With HSE12s, we obtain for Hf4W in No. 87 a volume of 22 Å³/atom.
Calculations on Sr3AlPO3 in P63/mmc with HSE06 yield a calculated smallest direct gap of 1.660 eV.
With PBEsol, we obtain for Ca2YZn3 in No. 123 a volume of 23 Å³/atom.
Calculations on Ca2AuN in No. 160 with r2SCAN yield a mean electron effective mass of 0.18 m_e.
With PBEsol, we obtain for Ca2Si3 in No. 71 a formation energy of -0.4 eV/atom.
Calculations on CaMg2Se3 in No. 71 with vdW-DF yield a formation energy of -1.6 eV/atom.
Calculations on Ga4SnAs2Se in No. 121 with r2SCAN yield a lowest optical phonon at the zone centre (negative if imaginary) of 68.56 cm⁻¹.
With LDA, we obtain for MgZn4Se4Te in No. 44 a calculated smallest direct gap of 0.944 eV.
Calculations on CrAg3Se4 in P-43m with LDA (remark: doubtful) yield a volume of 27 Å³/atom.
Calculations on TaTiNbAu in P4mm with r2SCAN yield a density of states within about 0.2 eV of the Fermi level of 0.866 states/eV per atom and a mean Fermi velocity of 3.679 10⁵ m/s.
Calculations on O in No. 12 with r²SCAN+D4 yield a volume of 12 Å³/atom.
With r2SCAN, we obtain for ScHfTi2C4 in No. 10 a volume of 11 Å³/atom.
Calculations on Pt4AgTi4Cu in No. 25 with r2SCAN yield a formation energy of -0.7 eV/atom.
Calculations on Cu3Ir in No. 139 with HSEsol (remark: without LO-TO splitting) yield a highest zone-center phonon frequency of 242 cm-1.
With HSE06, we obtain for YIr2Sn in No. 139 a lowest optical phonon at the zone centre (negative if imaginary) of 119.0 cm⁻¹.
With PBEsol, we obtain for ZrTaFe2 in No. 123 (remark: doubtful) a spin polarisation near the Fermi level of 61.58 %.